r2SCAN+rVV10//rev-vdW-DF2 predicts that MoO2I2 adsorbed on Mo(321) precovered with 7.2 CH3 per nm² (1.11 nm² cell) (remark: the same calculation in rev-vdW-DF2 missed its lab check on clean surfaces; the layer rearranges into a higher form than its reference, and a lower one may exist; it may split as it lands; the search may have missed a lower arrangement of the layer) has a ΔΔE_ads vs. clean surface (positive = weaker binding) of 3.60 eV. r²SCAN predicts that vacancy-mediated migration of sodium in RhAl (rhodium aluminide) (Pm-3m) (on Al's site, paired with a vacancy of Al) (remark: not checked against measurements) has a vacancy–solute binding energy, positive for attraction of -0.20 eV. r²SCAN gives Co-for-Si substitution at the Σ5 (210)[001] STGB of fluorite NiSi2 (substituting on the most open Si site, one solute atom per 1.30 nm²) (remark: not checked against measurements) an energy change on moving the solute from a substitutional site in bulk NiSi2 to the segregation site of 0.03 eV. r2SCAN with HSE06 band edges + a polaron self-interaction correction predicts that beryllium at the hafnium position in HfZrO4 (HZO) (P-1) (an ordered alloy, in the growth that favours it most, with chemical potentials relative to the elements of -4.85 eV for Be and -9.21 eV for Hf) (remark: not checked against measurements) has an E_f(q = -1, EF = E_VBM) of 5.74 eV. r²SCAN predicts that Rh (Fm-3m) (in compression along [110], other stresses relaxed) (remark: past the first instability in r2SCAN) has a [001] lateral strain at a longitudinal compressive strain of 12% of 6.4 %, a [001] lateral strain at a longitudinal compressive strain of 14% of 9.0 %, a [001] lateral strain at a longitudinal compressive strain of 16% of 13.5 %, a [001] lateral strain at a longitudinal compressive strain of 17.3% of 15.7 %, a [001] lateral strain at a longitudinal compressive strain of 18% of 17.9 % and a [001] lateral strain at a longitudinal compressive strain of 18.5% of 19.5 %. HSE06-D3(BJ)//r2SCAN+rVV10 predicts that the reaction Si-H* + Si3H8 → Si-SiH2(SiH3)* + SiH4 (ligand exchange on a hydrogen-ended surface) on Si(100)-(2×1), with one H on each dimer atom (1.18 nm² cell) (remark: not checked against measurements) has an energy of adsorption of the unreacted species (exothermic taken as negative) of -0.67 eV, a reaction energy from separated reactants to separated products of -0.54 eV, an energy of reaction with all products still adsorbed, relative to the isolated reactants of -0.79 eV and a ΔE for desorption of the volatile product of 0.25 eV. GGA-PBEsol predicts that a single Ti adatom on Hf(0001) has a distance to the closest Hf atom at the transition state for the easiest surface hop of 2.59 Å, a Δz from the clean surface's topmost atom, at the saddle point of the hop with the lowest activation energy of 2.04 Å and a magnitude of the adatom's Hirshfeld magnetic moment (spin only) at the easiest hop's transition state of 1.53 μB. r²SCAN gives an In atom (with a share of the trapped electrons; neighbours O at 2.17, 2.20, 2.23 and 2.44 Å; nearest metal In at 2.83 Å; 1.68 Å from the defect) at an O vacancy (charge 0; the missing O was bonded to 2 In and 1 Ga; nearest metals In at 1.7 Å, In at 1.9 Å, Ga at 2.0 Å, In at 3.6 Å and In at 3.8 Å) in a-InGaO (In:Ga = 2:1) (remark: not checked against measurements; a learned potential made the glass; with the core hole its sign may differ) an initial-state chemical shift of the In 1s binding energy from its mean in the defect-free film of 0.30 eV and an initial-state In 1s core-level shift (CLS) from the same atom's binding energy in the pristine structure of 0.24 eV. G0W0@r2SCAN + r2SCAN relaxation energies gives platinum at the zirconium position in Pb2ZrTiO6 (PZT 50/50) (R3m) (remark: spin-orbit coupling matters here, and is left out; less sure for a partly filled d or f shell; may be too deep; the host's gap is unsure; not converged with the cell's size; not checked against measurements) a (0/4-) level relative to the valence band maximum of 2.41 eV. RPBE//r2SCAN+rVV10 gives the reaction O-H* + O-Mg(OH)* → (O)2Mg* + H2O (condensation; following O-H* + MgCp2 → O-Mg(C5H5)* + CpH and then O-Mg(C5H5)* + H2O → O-Mg(OH)* + CpH; the grafted Mg is bonded to one O and two OH of the surface) on OH-covered a-SiO2 with 4.1 OH sites per nm² (1.45 nm² cell) (remark: not checked against measurements; one patch of a glass that a learned potential made; the starting surface has a lower form) an activation energy Ea of 0.13 eV, an activation barrier for the reverse reaction, starting from the adsorbed products of 0.22 eV and an overall kinetic barrier (largest E_later − E_earlier over all pairs of states, counting desorption) of 0.68 eV. a mean-field microkinetic model on r2SCAN+rVV10//rev-vdW-DF2 (worse than guessing on published processes) predicts that thermal ALD of MoSi2 on Mo/Si-terminated tetragonal MoSi2(110) from MoI4, then Si2H6 (doses: 10 Pa for 2 s then 100 Pa for 10 s, with 5 s purges) (remark: this model missed its lab check; growth from the precursor alone may be false; some by-products' volatility is assumed; no growth of MoSi2; that may be false, as this functional puts deposition too far uphill) has a net number of Mo atoms deposited per unit area per cycle at 100 °C of 0.00 atoms/nm², a net number of Si atoms deposited per unit area per cycle at 100 °C of 0.00 atoms/nm², a net number of Mo atoms deposited per unit area per cycle at 200 °C of 0.00 atoms/nm², a net number of Si atoms deposited per unit area per cycle at 200 °C of 0.00 atoms/nm², a net number of Mo atoms deposited per unit area per cycle at 300 °C of 0.00 atoms/nm² and a net number of Si atoms deposited per unit area per cycle at 300 °C of 0.00 atoms/nm². r2SCAN+rVV10 gives holmium-doped ZrO2 in the polar Pca2_1 phase, Ho on 18.8% of cation sites with compensating V_O on 4.69% of O sites (stress-free, one quasi-random Zr26Ho6O61 cell, single domain, axis 1 the long one and 3 along the polarization as counted from fluorite) (remark: the polar phase is strongly distorted; a more distorted form of the stress-free polar phase is lower) a clamped-ion contribution to the piezoelectric constant e33 of 0.41 C/m2, an ion-relaxation contribution to e33 of -0.50 C/m2 and a clamped-ion elastic constant C33 of 422 GPa. HISS predicts that an interstitial Fe atom close to the interface between SiO2 and Si(001) (model no. 2) (1.5 Å into the Si from interface 1, bonded to 4 O at charge +2, bonded to 6 Si at charge -2, Fermi level at the VBM of Si, against bcc Fe) (remark: one site in one model; includes a wider rearrangement of the stack; a hybrid's energy for a metal is a doubtful reference; not checked against measurements) has a formation energy of the defect with charge q = -1 of 4.27 eV. PBEsol ΔSCF on r2SCAN geometries gives aluminum at the yttrium position paired with the hydrogen interstitial in bixbyite yttrium oxide (charge +1, on the Y site with 6 O at 2.25 to 2.33 Å, atom: Y with 6 O at 2.22 to 2.46 Å, 4.0 Å from the defect) (remark: such values missed their lab check, which had only other elements) an yttrium 3d core-electron binding energy minus its value at the same site in the defect-free lattice of 0.53 eV and a ΔEB(Y 3d) relative to the perfect-crystal Y site average of 0.51 eV. PBEsol on r2SCAN geometries predicts that La on Si's site (2.8 Å into the amorphous SiO2 from the electrode's outer plane; nearest its centre are La at 0.0 Å, O at 2.2 Å and O at 2.3 Å) in a stack of Ru(0001)/a-SiO2/Ru(0001) stack with 1.1 extra O atoms per nm² (remark: atoms' shifts narrowly missed their lab check; one small model of the interface) has a defect-induced O 1s BE shift in the initial-state approximation (one atom, 2.2 Å from the defect center) of -1.34 eV, a defect-induced O 1s BE shift in the initial-state approximation (one atom, 2.3 Å from the defect center) of -1.40 eV, a defect-induced O 1s BE shift in the initial-state approximation (one atom, 2.4 Å from the defect center) of 0.34 eV, a defect-induced O 1s BE shift in the initial-state approximation (one atom, 2.6 Å from the defect center) of 1.73 eV, a defect-induced O 1s BE shift in the initial-state approximation (one atom, 2.9 Å from the defect center) of 0.21 eV and a defect-induced Si 2p BE shift in the initial-state approximation (one atom, 3.2 Å from the defect center) of -0.73 eV. transition-state theory on rev-vdW-DF2//r2SCAN+rVV10 predicts that the reaction PH3(g) → PH2* + H* (dissociative adsorption; PH2 goes to the Ga atom and H to the As atom) at two bonded surface atoms (bare Ga and bare As) on clean GaAs(110) under −3.0% biaxial strain (1.27 nm² cell) (remark: r2SCAN+rVV10 missed its lab check on barriers) has a log₁₀ of the rate of crossing the barrier from the gas, per free site, in s⁻¹, at p = 1 Torr and T = 400 °C of -3.6, a log₁₀ of the rate of crossing the barrier from the gas, per free site, in s⁻¹, at p = 1 Torr and T = 550 °C of -2.4, a log₁₀ of the rate of crossing the barrier from the gas, per free site, in s⁻¹, at p = 1 Torr and T = 700 °C of -1.6, a log10 of the surface reaction rate constant in s⁻¹, starting from the adsorbed state, at 400 °C of 2.5, a log10 of the surface reaction rate constant in s⁻¹, starting from the adsorbed state, at 550 °C of 4.4 and a log10 of the surface reaction rate constant in s⁻¹, starting from the adsorbed state, at 700 °C of 5.6. r²SCAN gives helium diffusing interstitially in W (tungsten) (Pm-3n) (at the highest saddle for diffusion in three dimensions, He next to 5 W) an energy ħω of the lower of the two He modes transverse to the diffusion path (frozen lattice) of 44 meV and an energy ħω of the higher of the two He modes transverse to the diffusion path (frozen lattice) of 44 meV. r2SCAN-D4/SMD//B3LYP-D4 gives the aqueous oxidation of the Si-As bond of SiH2(OH)-AsH2 (a cluster model of arsenic-doped silicon) by H2O2 with F⁻ (3 further explicit waters, etchant at 1 mol/L, its parts already together, multistep oxidation) (remark: this method missed its lab check) a free energy of activation ΔG_act (25 °C, max. rise from reactants or any prior minimum) of 40.3 kJ mol⁻¹ and a log10(k_Eyring/s⁻¹) per bond at 25 °C with 1 mol/L pre-associated etchant of 5.7. HSE06 on r2SCAN geometries gives an O atom (bonded to 3 In and 1 Ga; 2.73 Å from the defect) at an O vacancy holding two H (charge 0; as two H on metals; the missing O was bonded to 2 In and 1 Ga; nearest metals Ga at 2.0 Å, In at 2.0 Å, In at 2.2 Å, Ga at 3.2 Å and Ga at 3.4 Å) in amorphous phase of In-Ga-Zn-O with 3:2:1 cation stoichiometry (remark: such values missed their lab check; a learned potential made the glass) a NQCC C_Q for ¹⁷O of 2.74 MHz. HSE06 on r2SCAN geometries gives an O atom (bonded to 2 Ga and 1 Zn at 1.84 to 1.98 Å) in amorphous Ga-Zn oxide (Ga:Zn = 5:1) (defect-free, quenched sample 7) (remark: such values missed their lab check; a learned potential made the glass) a NQCC C_Q for ¹⁷O of 5.64 MHz. RPBE//rev-vdW-DF2 gives SiH3Cl* scission to SiH3* + Cl* on Si-terminated CoSi2 (111) precovered by 9.9 Cl nm⁻² (1.12 nm² cell) (remark: the layer has a lower arrangement that the search missed; the saddle has no imaginary mode on a rigid slab; the layer rearranges into a higher form than its reference, and a lower one may exist; may include a further rebuilding of the surface; DFT didn't follow the whole path) an ETS relative to the gas-phase reactant of 5.32 eV. ωB97M-V/SMD//B3LYP-D4 gives the aqueous cleavage of the Si-C bond of Si(OH)2-CH2 in the ring Si(OH)2CH2(SiH2CH2)2 (a cluster model of SiC or SiCO) by HF2⁻ (3 further explicit waters, etchant at 1 mol/L, associative path) (remark: this method missed its lab check) a G_rel of the reactant complex (RC) at 25 °C, with the infinitely separated reactants set to zero of 16.2 kJ mol⁻¹, a relative Gibbs energy of TS1 (Si-F formation, 25 °C, separated reactants taken as zero) of 76.3 kJ mol⁻¹, a ΔG(separated reactants → intermediate adduct) at 25 °C of 54.9 kJ mol⁻¹, a free energy of the second transition state (Si–C bond breaking, 3 hydrogen transfers) with respect to the isolated reactants at 25 °C of 153.0 kJ mol⁻¹ and a Gibbs free energy of the product complex relative to the separated reactants at 25 °C of -77.2 kJ mol⁻¹. ωB97M-V with measured sublimation enthalpies gives the reaction Co(iPr-amd)2(g) + 3/2 chd(g) → Co(s) + 21/2 C2H4(g) + 4 HCN(g) (chd: 1,3-cyclohexadiene, iPr-amd: N,N'-diisopropylacetamidinate) (remark: this method missed its lab check) a ΔH_rxn(298 K) of 11.21 eV. optB88-vdW on rev-vdW-DF2 geometries gives an ordered monolayer of the alcohol C10H5F17O (R-OH → RO* + H*, R = 1H,1H,2H,2H-perfluorodecyl, H* on a surface anion) on hexagonal La2O3, clean (0001) surface (2.49 molecules per nm², 1 per cell) (remark: not checked against measurements; includes a rearrangement of the surface) an average reaction energy per adsorbate (uncoated surface and gas as reference, negative = favourable) of -2.06 eV. r2SCAN+rVV10//rev-vdW-DF2 gives the reaction Cu(CH3C(O)CHC(CH2)O)(P(CH3)3)* → Cu(P(CH3)3)* + CH3C(O)CHC(CH2)O* on Al/Cu-terminated θ-CuAl2(101) (remark: this method puts whole depositions too far uphill) a ΔEr (each adsorbed species calculated separately) of -0.97 eV. HSE06 on r2SCAN geometries gives an O atom (bonded to 2 In and 2 Zn; 2.78 Å from the defect) at an O vacancy holding one H (charge +1; as H on metal; the missing O was bonded to 4 In and 1 Zn; nearest metals Zn at 2.1 Å, In at 2.3 Å, In at 2.3 Å, In at 2.5 Å and In at 2.7 Å) in a-InZnO (In:Zn = 2:1) (remark: such values missed their lab check; a learned potential made the glass) a NQCC C_Q for ¹⁷O of 2.35 MHz. DD-PBE0 on HSE06 geometries predicts that Al on Ge's site next to Ga on Ge's site in rutile GeO2 (P42/mnm) (charge -1, spin 1/2, about Cs symmetry, nucleus: Ge with 6 O at 1.86 to 1.93 Å, 3.32 Å from the atom with the most spin) (remark: the isotropic part lacks core polarization) has a ⁷³Ge Fermi contact hyperfine interaction of 1.31 MHz and a b(⁷³Ge) (hyperfine tensor with A∥ = a + 2b) of -0.06 MHz. rev-vdW-DF2 gives the band of the C-H stretch of CH2 bonded to C and N (the higher in wavenumber of 2 such; one mode per cell) at the reacting site after the step Ge-H* + Hf(NEtMe)4 → Ge-NEtMe* + HfH(NEtMe)3 on hydrogen-terminated germanium (100)-(2×1) with one hydrogen atom at each end of every dimer (1.3 nm² cell) (remark: the product may have lower forms) an average interatomic distance in the bonds that stretch of 1.108 Å. LAK on r2SCAN geometries predicts that a Zn atom (bonded to 5 O; to 4 O without the defect; 2.71 Å from the defect) at interstitial H (charge +1; as a hydroxyl; nearest metals Ga at 2.4 Å, Zn at 2.5 Å, Zn at 2.5 Å, Zn at 2.7 Å and Zn at 2.7 Å) in a-GaZnO (Ga:Zn = 1:2) (remark: such values missed their lab check; a learned potential made the glass; includes a lasting rearrangement of the glass; the sign means little, as η is near 1) has an electric quadrupole interaction constant C_Q(⁶⁷Zn) of -12.1 MHz. r2SCAN+rVV10 gives the reaction Si-N + HCl → Si-Cl + H-N of one molecule with one Si-N bond in non-crystalline Si4O5N2 (at one 1.62 Å bond picked for a low transition state, with the attacked Si bonded to 4 N, and the leaving N to 2 Si at an angle of 142° to the bond, with the molecule beside it, before it reacts) (remark: a learned potential made the glass) a Bader charge on the attacked Si atom of 3.09 e, a leaving N Bader charge of -2.23 e, a q_Bader(Cl of the molecule) of -0.38 e and a transferred-H Bader charge of 0.37 e. DD-r2SCAN predicts that a silicon monovacancy paired with the fluorine interstitial in 4H-silicon carbide (P6_3mc) (on the hexagonal site of Si, net spin 0 μB at charge +1 and 1 μB at charge 0) (remark: the same atoms are lower as another defect; the spin is unsure; such values missed their lab check) has a PL band width W(0 K) for electron capture by the +1 state of 0.37 eV. r²SCAN predicts that phosphorus at the silicon position paired with the hydrogen interstitial in zircon-type ZrSiO4 (charge 0, Cs symmetry, local vibrational mode: the 4th highest of 5, in a phonon gap) (remark: its lab check passed, but had no case like this) has a harmonic vibrational frequency of 821 cm-1 and a harmonic vibrational frequency of the deuterated defect (H → D) of 775 cm-1.